Simulation summary

## Si [Fd-3m], Fe on Si's site at the perfect 60° dislocation, Burgers vector 1/2⟨110⟩, line along ⟨110⟩, glide plane (111), core structure: glide set, with a 5/7 ring and its core atoms paired along the line, one defect per 15.4 Å of line
HSE06 on r²SCAN geometries results
remark: not checked against measurements
most stable charge state (at the core, Fermi level at mid-gap): 0.00 e
most stable charge state (in the bulk, Fermi level at mid-gap): -1 e
transition level above the bulk valence band (+1/0, in the bulk): 0.11 eV
transition level above the bulk valence band (0/-1, in the bulk): 0.40 eV

## interstitial Ag in OH-containing a-SiO2 at one OH group per six Si, EF − E_VBM = Eg/2
PBEsol on r²SCAN geometries results
remark: not checked against measurements; the glass is a bond-switching model
most stable charge state: 1 e

## AlN [P6_3mc], As on N's site at the threading edge (a-type) dislocation, Burgers vector 1/3⟨11-20⟩, line along [0001], glide plane (1-100), core structure: 4 ring, one defect per 10.0 Å of line
HSE06 on r²SCAN geometries results
remark: not checked against measurements
most stable charge state (at the core, Fermi level at mid-gap): 0.00 e
most stable charge state (in the bulk, Fermi level at mid-gap): 0.00 e
transition level above the bulk valence band (+2/0, at the core): 1.97 eV
transition level above the bulk valence band (0/-1, at the core): 3.67 eV
transition level above the bulk valence band (+2/+1, in the bulk): 0.50 eV
transition level above the bulk valence band (+1/0, in the bulk): 1.20 eV

## GaN [P6_3mc], interstitial H at the perfect basal screw dislocation, Burgers vector 1/3⟨11-20⟩, line along ⟨11-20⟩, core structure: shuffle set, in the middle of a six-membered ring, one defect per 12.7 Å of line
HSE06 on r²SCAN geometries results
remark: not checked against measurements
most stable charge state (at the core, Fermi level at mid-gap): 1 e
most stable charge state (in the bulk, Fermi level at mid-gap): 1 e
transition level above the bulk valence band (+1/0, at the core): 2.48 eV
transition level above the bulk valence band (0/-1, at the core): 2.51 eV
transition level above the bulk valence band (+1/-1, in the bulk): 2.84 eV